According to G0W0 from r2SCAN (with r2SCAN's spin-orbit coupling added), Sr2AsBr [R-3m] has a computed least direct gap by G0W0 with spin-orbit coupling of 2.52 eV and a computed excess of the least direct gap over the band gap by G0W0 with spin-orbit coupling of 0.00 eV.
At the G0W0 from r2SCAN (with r2SCAN's spin-orbit coupling added) level, CsGaSbBr7 [Cm] shows a computed least direct gap by G0W0 with spin-orbit coupling of 4.84 eV and a computed excess of the least direct gap over the band gap by G0W0 with spin-orbit coupling of 0.38 eV.
According to G0W0 from r2SCAN (with r2SCAN's spin-orbit coupling added), AgScSe2 [R-3m] has a computed least direct gap by G0W0 with spin-orbit coupling of 2.68 eV and a computed excess of the least direct gap over the band gap by G0W0 with spin-orbit coupling of 0.62 eV.
According to G0W0 from r2SCAN (with r2SCAN's spin-orbit coupling added), NaAsSe2 [Pm] has a computed least direct gap by G0W0 with spin-orbit coupling of 0.74 eV and a computed excess of the least direct gap over the band gap by G0W0 with spin-orbit coupling of 0.00 eV.
According to G0W0 from r2SCAN (with r2SCAN's spin-orbit coupling added), HgMoO4 [C2/c] has a computed least direct gap by G0W0 with spin-orbit coupling of 4.17 eV and a computed excess of the least direct gap over the band gap by G0W0 with spin-orbit coupling of 0.23 eV.
At the G0W0 from r2SCAN (with r2SCAN's spin-orbit coupling added) level, Tl2BiF5 [Fmm2] shows a computed least direct gap by G0W0 with spin-orbit coupling of 5.84 eV and a computed excess of the least direct gap over the band gap by G0W0 with spin-orbit coupling of 0.17 eV.
At the G0W0 from r2SCAN (with r2SCAN's spin-orbit coupling added) level, CsSiTe3 [Cc] shows a computed least direct gap by G0W0 with spin-orbit coupling of 2.09 eV and a computed excess of the least direct gap over the band gap by G0W0 with spin-orbit coupling of 0.00 eV.
At the G0W0 from r2SCAN (with r2SCAN's spin-orbit coupling added) level, KIrSnH6 [R3m] shows a computed least direct gap by G0W0 with spin-orbit coupling of 3.09 eV and a computed excess of the least direct gap over the band gap by G0W0 with spin-orbit coupling of 0.08 eV.
At the G0W0 from r2SCAN (with r2SCAN's spin-orbit coupling added) level, Ca2ScAsO6 [R-3] shows a computed least direct gap by G0W0 with spin-orbit coupling of 6.44 eV and a computed excess of the least direct gap over the band gap by G0W0 with spin-orbit coupling of 0.00 eV.
At the G0W0 from r2SCAN (with r2SCAN's spin-orbit coupling added) level, In2SiF6 [C2/m] shows a computed least direct gap by G0W0 with spin-orbit coupling of 6.05 eV and a computed excess of the least direct gap over the band gap by G0W0 with spin-orbit coupling of 0.43 eV.
At the G0W0 from r2SCAN (with r2SCAN's spin-orbit coupling added) level, YAs2O4Cl [Amm2] shows a computed least direct gap by G0W0 with spin-orbit coupling of 4.92 eV and a computed excess of the least direct gap over the band gap by G0W0 with spin-orbit coupling of 0.56 eV.
At the G0W0 from r2SCAN (with r2SCAN's spin-orbit coupling added) level, Sn2IF3 [C2221] shows a computed least direct gap by G0W0 with spin-orbit coupling of 4.22 eV and a computed excess of the least direct gap over the band gap by G0W0 with spin-orbit coupling of 0.18 eV.
At the G0W0 from r2SCAN (with r2SCAN's spin-orbit coupling added) level, calomel (HgCl) shows a computed least direct gap by G0W0 with spin-orbit coupling of 4.57 eV and a computed excess of the least direct gap over the band gap by G0W0 with spin-orbit coupling of 0.58 eV.
At the G0W0 from r2SCAN (with r2SCAN's spin-orbit coupling added) level, Rb2PbO2 [P-1] shows a computed least direct gap by G0W0 with spin-orbit coupling of 3.46 eV and a computed excess of the least direct gap over the band gap by G0W0 with spin-orbit coupling of 0.00 eV.
According to G0W0 from r2SCAN (with r2SCAN's spin-orbit coupling added), CdMoTeO6 [P-421m] has a computed least direct gap by G0W0 with spin-orbit coupling of 5.07 eV and a computed excess of the least direct gap over the band gap by G0W0 with spin-orbit coupling of 0.06 eV.
At the G0W0 from r2SCAN (with r2SCAN's spin-orbit coupling added) level, SbSiTe3 [R-3] shows a computed least direct gap by G0W0 with spin-orbit coupling of 0.79 eV and a computed excess of the least direct gap over the band gap by G0W0 with spin-orbit coupling of 0.00 eV.
At the G0W0 from r2SCAN (with r2SCAN's spin-orbit coupling added) level, Ca2ScSbO6 [P21/c] shows a computed least direct gap by G0W0 with spin-orbit coupling of 6.90 eV and a computed excess of the least direct gap over the band gap by G0W0 with spin-orbit coupling of 0.20 eV.
At the G0W0 from r2SCAN (with r2SCAN's spin-orbit coupling added) level, LaCdAsI2 [R3m] shows a computed least direct gap by G0W0 with spin-orbit coupling of 2.42 eV and a computed excess of the least direct gap over the band gap by G0W0 with spin-orbit coupling of 0.63 eV.
According to G0W0 from r2SCAN (with r2SCAN's spin-orbit coupling added), CdSb2O6 [P-31m] has a computed least direct gap by G0W0 with spin-orbit coupling of 4.40 eV and a computed excess of the least direct gap over the band gap by G0W0 with spin-orbit coupling of 0.30 eV.
At the G0W0 from r2SCAN (with r2SCAN's spin-orbit coupling added) level, Bi3CdO5I [P21] shows a computed least direct gap by G0W0 with spin-orbit coupling of 3.01 eV and a computed excess of the least direct gap over the band gap by G0W0 with spin-orbit coupling of 0.00 eV.
At the G0W0 from r2SCAN (with r2SCAN's spin-orbit coupling added) level, SrHBr [P4/nmm] shows a computed least direct gap by G0W0 with spin-orbit coupling of 6.13 eV and a computed excess of the least direct gap over the band gap by G0W0 with spin-orbit coupling of 0.00 eV.
At the G0W0 from r2SCAN level, V2O5 [Cc] shows a computed least direct gap by G0W0 with spin-orbit coupling of 3.25 eV and a computed excess of the least direct gap over the band gap by G0W0 with spin-orbit coupling of 0.21 eV.
At the G0W0 from r2SCAN (with r2SCAN's spin-orbit coupling added) level, RbCl3 [Pnma] shows a computed least direct gap by G0W0 with spin-orbit coupling of 5.64 eV and a computed excess of the least direct gap over the band gap by G0W0 with spin-orbit coupling of 0.08 eV.
According to G0W0 from r2SCAN (with r2SCAN's spin-orbit coupling added), K2LiNbO4 [I-4] has a computed least direct gap by G0W0 with spin-orbit coupling of 7.07 eV and a computed excess of the least direct gap over the band gap by G0W0 with spin-orbit coupling of 0.01 eV.
At the G0W0 from r2SCAN (with r2SCAN's spin-orbit coupling added) level, Ra2P2Se6 [R-3m] shows a computed least direct gap by G0W0 with spin-orbit coupling of 2.62 eV and a computed excess of the least direct gap over the band gap by G0W0 with spin-orbit coupling of 0.29 eV.
At the G0W0 from r2SCAN (with r2SCAN's spin-orbit coupling added) level, K4HgP2 [R-3m] shows a computed least direct gap by G0W0 with spin-orbit coupling of 2.17 eV and a computed excess of the least direct gap over the band gap by G0W0 with spin-orbit coupling of 0.04 eV.
At the G0W0 from r2SCAN (with r2SCAN's spin-orbit coupling added) level, Cs2NaSbF6 [Fm-3m] shows a computed least direct gap by G0W0 with spin-orbit coupling of 7.46 eV and a computed excess of the least direct gap over the band gap by G0W0 with spin-orbit coupling of 0.38 eV.
At the G0W0 from r2SCAN (with r2SCAN's spin-orbit coupling added) level, CaHgCl4 [P21/c] shows a computed least direct gap by G0W0 with spin-orbit coupling of 4.45 eV and a computed excess of the least direct gap over the band gap by G0W0 with spin-orbit coupling of 0.02 eV.
At the G0W0 from r2SCAN (with r2SCAN's spin-orbit coupling added) level, glaserite-type Tl2MoO4 [P-3m1] shows a computed least direct gap by G0W0 with spin-orbit coupling of 4.94 eV and a computed excess of the least direct gap over the band gap by G0W0 with spin-orbit coupling of 0.17 eV.
At the G0W0 from r2SCAN (with r2SCAN's spin-orbit coupling added) level, KBr3 [Pnnm] shows a computed least direct gap by G0W0 with spin-orbit coupling of 4.79 eV and a computed excess of the least direct gap over the band gap by G0W0 with spin-orbit coupling of 0.20 eV.
At the G0W0 from r2SCAN (with r2SCAN's spin-orbit coupling added) level, Li4OsH6 [R-3c] shows a computed least direct gap by G0W0 with spin-orbit coupling of 4.39 eV and a computed excess of the least direct gap over the band gap by G0W0 with spin-orbit coupling of 0.00 eV.